Task: estimate the r2SCAN meta-GGA result for Cu2Ge3O8 (100) (space group C2/m) (d_slab = 14.4 Å) (remark: not the ground state).
Answer: surface energy γ 0.65 J m⁻²

Task: estimate the PET-OMat-S (machine-learned potential) result for the (10-10) surface of PtAgBi2 (space group P-3m1) (11.5 Å film).
Answer: surface energy γ 0.49 J m⁻²

Q: What does r2SCAN meta-GGA give for MgLa2Y (100) (space group C2/m) (d_slab = 13.1 Å)?
A: The surface energy γ is 0.82 J m⁻².

Q: What does PET-OMAD-S (machine-learned potential) give for the (10-10) surface of LaScCu4 (space group P6/mmm) (14.6 Å film)?
A: The surface energy γ is 1.38 J m⁻².

Task: estimate the GGA-PBEsol result for the (100) surface of beta-WB (space group Cmcm) (4.7 Å film).
Answer: surface energy γ 4.08 J m⁻²

Q: What does MS-PBEl give for the (100) surface of La5Ir2Zn5 (space group C2/m) (17.2 Å film) (remark: doubtful: it includes the strain energy of another functional's geometry)?
A: The surface energy γ is 0.88 J m⁻².

Task: estimate the r2SCAN+D3(BJ) result for MgTiN2 (10-10) (space group R-3m) (d_slab = 6.1 Å).
Answer: surface energy γ 4.30 J m⁻²

Task: estimate the DFT-LDA result for MnAlSi (010) (space group Pnma) (d_slab = 9.1 Å) (remark: doubtful: it includes the strain energy of another functional's geometry).
Answer: surface energy γ 2.80 J m⁻²